DFT results

Compound, Space group, System, Functional, Remark, Substitution energy [eV]
TaS2 (tantalum disulphide), R-3m, "Ta-site Na, 1 out of 8", r2SCAN+D3(BJ)-ATM+SOC, doubtful: it includes the strain energy of another functional's geometry, 2.16
TiCo6P4, P-6m2, "P-site Cl (6-fold site), 1 out of 12", r2SCAN+rVV10, -, 2.82
PdGeSe3, C2/m, "Ge-site Al, 1 out of 6", rVV10, -, -0.92
NaBaScSi2O7, P21/m, "O-site N (site 1 of 5), 1 out of 14", SCAN+rVV10, doubtful: it includes the strain energy of another functional's geometry, 4.94
CuCoGaO4, Imma, "Co-site Ge, 1 out of 4", DFT-PBEsol, not the ground state; doubtful, -2.19
SrCa2LaIr, P2/m, "Ir-site Pt, 1 out of 6", DFT (r2SCAN), -, -1.09
Hf8Al2C3N3, P-3m1, "N-site O (site 2 of 2), 1 out of 9", DFT-PBEsol, -, -0.68
Zr2TaSe6, P-1, "Se-site Br (next to 2 Ta and 1 Zr), 1 out of 24", PET-OMat-S (machine-learned potential), doubtful: it includes the strain energy of another functional's geometry, -0.36
PtS (platinous sulfide), P42/m, "Pt-site Cu (site 2 of 3), 1 out of 16", DFT-PBEsol, -, 0.68
Cr3Si-type Nb3Si, -, "Si-site Ge, 1 out of 8", DFT (r2SCAN), -, 0.29
Ti4Ga2AlGe5, C2, "Ti-site Nb (12-fold site), 1 out of 16", DFT-PBEsol, -, 0.24
SrIr2Ge2, I4/mmm, "Ir-site Ag, 1 out of 10", r2SCAN+SOC, doubtful: it includes the strain energy of another functional's geometry, 1.75
Ga4NPAs2, I-42m, "Ge substituting for Ga, 1 in 16", r2SCAN+rVV10, doubtful, 1.42
Ge2Si, C2221, "Ge-site P (site 2 of 3), 1 out of 32", DFT-PBEsol, -, 0.28
Al3P2As, P-4m2, "Al-site Pb (site 4 of 4), 1 out of 24", DFT (r2SCAN), -, 2.42
Fr2WOCl5, I4mm, "O-site S, 1 out of 4", r2SCAN+rVV10, -, 2.40
CsLiTlBi, R3m, "Sb substituting for Bi, 1 in 8", DFT (r2SCAN), -, -0.23
Ti2Rh, I4/mmm, "Rh-site Zn, 1 out of 9", DFT-PBEsol, -, 1.62
MoB (molybdenum monoboride), C2/c, "Mo-site Co, 1 out of 14", MACE-MPA-0 (machine-learned potential), -, 0.91
Ba2SrIn, P4/mmm, "Eu substituting for Sr, 1 in 8", hybrid DFT (HSE06), -, 0.09
CuAu-type NiPt, -, "Ni-site Cr, 1 out of 16", DFT (r2SCAN), -, -0.41
RuPdGaAl, Pmmm, "Ga-site Zn, 1 out of 8", DFT (r2SCAN), -, -0.01
MgCdZn2O4, I-4, "O-site As, 1 out of 16", SevenNet-l3i5 (machine-learned potential), -, 4.63
cubic gallium(III) antimonide, -, "Ga-site Pt, 1 out of 16", r2SCAN+rVV10, doubtful, 0.65